Relaxed structures from a DFT study of an adlayer of hfac on Ir(100)

They can include metastable forms and reference structures, such as a clean host or a free molecule. Learned potentials proposed many of the starting structures, and made any amorphous part.

A slab (C35F42H7Ir125O14), relaxed in rev-vdW-DF2 with the first 75 atoms held:
223
Lattice="13.643 0 0 0 13.643 0 0 0 27.5" pbc="T T F"
Ir 0 0 6
Ir 2.729 0 6
Ir 5.457 0 6
Ir 8.186 0 6
Ir 10.914 0 6
Ir 0 2.729 6
Ir 2.729 2.729 6
Ir 5.457 2.729 6
Ir 8.186 2.729 6
Ir 10.914 2.729 6
Ir 0 5.457 6
Ir 2.729 5.457 6
Ir 5.457 5.457 6
Ir 8.186 5.457 6
Ir 10.914 5.457 6
Ir 0 8.186 6
Ir 2.729 8.186 6
Ir 5.457 8.186 6
Ir 8.186 8.186 6
Ir 10.914 8.186 6
Ir 0 10.914 6
Ir 2.729 10.914 6
Ir 5.457 10.914 6
Ir 8.186 10.914 6
Ir 10.914 10.914 6
Ir 1.364 1.364 7.929
Ir 4.093 1.364 7.929
Ir 6.822 1.364 7.929
Ir 9.55 1.364 7.929
Ir 12.279 1.364 7.929
Ir 1.364 4.093 7.929
Ir 4.093 4.093 7.929
Ir 6.822 4.093 7.929
Ir 9.55 4.093 7.929
Ir 12.279 4.093 7.929
Ir 1.364 6.822 7.929
Ir 4.093 6.822 7.929
Ir 6.822 6.822 7.929
Ir 9.55 6.822 7.929
Ir 12.279 6.822 7.929
Ir 1.364 9.55 7.929
Ir 4.093 9.55 7.929
Ir 6.822 9.55 7.929
Ir 9.55 9.55 7.929
Ir 12.279 9.55 7.929
Ir 1.364 12.279 7.929
Ir 4.093 12.279 7.929
Ir 6.822 12.279 7.929
Ir 9.55 12.279 7.929
Ir 12.279 12.279 7.929
Ir 0 0 9.859
Ir 2.729 0 9.859
Ir 5.457 0 9.859
Ir 8.186 0 9.859
Ir 10.914 0 9.859
Ir 0 2.729 9.859
Ir 2.729 2.729 9.859
Ir 5.457 2.729 9.859
Ir 8.186 2.729 9.859
Ir 10.914 2.729 9.859
Ir 0 5.457 9.859
Ir 2.729 5.457 9.859
Ir 5.457 5.457 9.859
Ir 8.186 5.457 9.859
Ir 10.914 5.457 9.859
Ir 0 8.186 9.859
Ir 2.729 8.186 9.859
Ir 5.457 8.186 9.859
Ir 8.186 8.186 9.859
Ir 10.914 8.186 9.859
Ir 0 10.914 9.859
Ir 2.729 10.914 9.859
Ir 5.457 10.914 9.859
Ir 8.186 10.914 9.859
Ir 10.914 10.914 9.859
Ir 1.334 1.345 11.798
Ir 6.829 1.316 11.836
Ir 4.127 1.369 11.806
Ir 9.552 1.365 11.789
Ir 12.285 1.367 11.805
Ir 1.348 4.103 11.78
Ir 4.079 4.096 11.795
Ir 6.784 4.134 11.812
Ir 9.563 4.088 11.798
Ir 12.292 4.11 11.807
Ir 1.373 6.849 11.794
Ir 4.122 6.809 11.83
Ir 6.84 6.832 11.808
Ir 9.561 6.819 11.793
Ir 12.256 6.799 11.847
Ir 1.347 9.549 11.794
Ir 12.275 9.544 11.773
Ir 4.1 9.554 11.824
Ir 6.814 9.562 11.793
Ir 9.584 9.558 11.788
Ir 1.365 12.279 11.767
Ir 4.109 12.304 11.815
Ir 6.791 12.297 11.846
Ir 9.553 12.294 11.801
Ir 12.265 12.268 11.815
Ir 10.912 0.041 13.631
Ir 5.445 2.669 13.63
Ir 10.911 2.71 13.623
Ir 2.722 2.786 13.625
Ir 8.179 2.764 13.628
Ir 2.728 5.352 13.63
Ir 8.218 5.478 13.638
Ir 10.91 8.113 13.645
Ir 5.486 8.188 13.65
Ir 8.193 10.939 13.59
Ir 13.631 10.86 13.63
Ir 2.608 10.95 13.614
Ir 2.693 13.558 13.616
Ir 8.212 0.018 13.714
Ir 13.613 2.79 13.658
Ir 10.924 5.435 13.694
Ir 0.062 5.521 13.71
Ir 13.609 8.211 13.658
Ir 8.212 8.254 13.676
Ir 5.412 0.041 13.789
Ir 0.018 0.14 13.832
Ir 5.505 5.5 13.8
Ir 2.727 8.339 13.808
Ir 5.541 10.89 13.762
Ir 10.948 11.015 13.837
O 2.361 1.309 15.087
O 2.362 6.73 15.127
O 3.952 10.602 15.12
O 6.037 3.822 15.22
O 10.431 9.36 15.186
O 13.213 12.199 15.176
C 7.407 3.561 15.417
C 1.004 1.083 15.48
C 1 6.455 15.452
C 9.042 9.212 15.453
C 3.647 9.265 15.503
C 11.85 11.97 15.537
C 8.495 10.604 15.624
C 0.356 2.424 15.708
C 8.128 4.864 15.664
C 0.226 7.717 15.712
C 4.915 8.43 15.674
C 11.128 13.313 15.701
O 10.55 4.868 15.773
O 5.019 6.035 15.795
O 4.895 13.485 15.835
O 8.717 13.41 15.868
H 4.401 2.356 15.969
H 1.162 3.076 16.039
O 6.195 11.052 15.974
H 9.304 11.203 16.044
H 0.871 8.486 16.119
H 11.818 0.37 16.174
H 5.633 9.04 16.232
C 9.458 4.818 16.35
H 7.454 5.503 16.25
F 9.077 7.03 16.291
O 11.598 7.206 16.309
F 6.98 1.429 16.418
O 11.702 2.608 16.38
C 4.88 7.12 16.374
C 7.308 10.848 16.449
C 9.832 13.435 16.414
F 2.025 4.595 16.503
F 12.705 9.978 16.459
F 8.951 2.363 16.628
C 7.601 2.595 16.569
C 12.698 7.564 16.649
F 1.739 10.181 16.644
C 12.875 2.575 16.694
C 1.074 5.535 16.655
C 8.841 8.291 16.658
F 1.802 12.783 16.658
C 1.128 0.292 16.779
F 13.481 4.974 16.799
C 2.879 9.472 16.819
C 11.988 11.076 16.8
C 4.572 0.53 16.906
C 4.348 1.876 16.949
F 7.526 8.343 17.052
F 13.549 0.047 17.285
F 10.8 10.692 17.281
F 2.575 8.279 17.363
O 4.293 4.076 17.55
F 1.753 1.062 17.694
F 9.584 8.513 17.729
F 3.611 10.132 17.718
F 7.211 3.111 17.751
F 1.361 6.154 17.805
F 12.635 11.632 17.832
C 9.537 4.922 17.938
C 4.971 6.985 17.944
F 4.933 12.079 17.93
C 9.864 0.118 17.971
C 4.228 2.92 17.95
C 7.428 10.99 18.013
F 10.853 0.987 18.22
F 6.016 6.187 18.231
C 12.867 7.886 18.214
C 4.559 13.322 18.196
C 13.204 2.843 18.263
F 10.564 5.703 18.28
F 7.354 12.296 18.307
F 8.726 0.649 18.421
F 8.411 5.485 18.416
F 0.807 3.326 18.459
F 9.698 3.739 18.543
F 3.875 6.473 18.493
F 5.201 8.184 18.508
F 0.357 8.546 18.511
F 8.599 10.549 18.486
F 11.847 8.644 18.644
F 6.462 10.323 18.645
F 12.328 3.742 18.729
F 10.122 12.654 18.69
F 3.364 13.223 18.808
F 12.835 6.744 18.925
F 13.087 1.744 19.024
F 5.426 0.22 19.09
C 4.093 2.818 19.511
F 3.332 1.803 19.959
F 3.538 3.956 19.97
F 5.326 2.715 20.066
